Simulation summary

Q: What does HSE give for LiCuP3O9 (P212121)?
A: The maximum absolute local magnetic moment on Cu (atomic-sphere integration) is 0.81 μB.

Task: estimate the HSE result for Sr3Ca5Mn8O24 (P4/mmm).
Answer: maximum absolute local magnetic moment on Mn (atomic-sphere integration) 2.53 μB

Q: What does HSE give for V2MoO6 (P42/mnm)?
A: The maximum absolute local magnetic moment on V (atomic-sphere integration) is 1.14 μB and the maximum absolute local magnetic moment on Mo (atomic-sphere integration) is 0.78 μB.

Q: What does HSE give for Ac2CdMnO6 (C2/m)?
A: The maximum absolute local magnetic moment on Mn (atomic-sphere integration) is 2.66 μB.

Q: What does HSE give for Fe2V3Sb(PO4)6 (P1)?
A: The maximum absolute local magnetic moment on Fe (atomic-sphere integration) is 3.52 μB and the maximum absolute local magnetic moment on V (atomic-sphere integration) is 1.53 μB.

Task: estimate the HSE result for CoTcO4Cl (P-1).
Answer: maximum absolute local magnetic moment on Co (atomic-sphere integration) 2.59 μB

Task: estimate the HSE result for ScVO3 (R-3).
Answer: maximum absolute local magnetic moment on V (atomic-sphere integration) 1.56 μB

Q: What does HSE give for CuMn3Cl8 (C2/m)?
A: The maximum absolute local magnetic moment on Mn (atomic-sphere integration) is 4.49 μB, the maximum absolute local magnetic moment on Cu (atomic-sphere integration) is 0.70 μB and the maximum absolute local magnetic moment on Cl (atomic-sphere integration) is 0.12 μB.

Q: What does HSE give for SrMnF6 (Fm-3m)?
A: The maximum absolute local magnetic moment on Mn (atomic-sphere integration) is 2.52 μB.

Q: What does HSE give for Ba4BiP2 (I-42d)?
A: The maximum absolute local magnetic moment on Bi (atomic-sphere integration) is 0.25 μB and the maximum absolute local magnetic moment on P (atomic-sphere integration) is 0.18 μB.

Task: estimate the HSE result for Pa2PBr2 (C2/m).
Answer: maximum absolute local magnetic moment on Pa (atomic-sphere integration) 0.86 μB

Q: What does HSE give for Cu3Co3Te2O16 (P1)?
A: The maximum absolute local magnetic moment on Cu (atomic-sphere integration) is 1.06 μB, the maximum absolute local magnetic moment on Co (atomic-sphere integration) is 0.91 μB and the maximum absolute local magnetic moment on O (atomic-sphere integration) is 0.33 μB.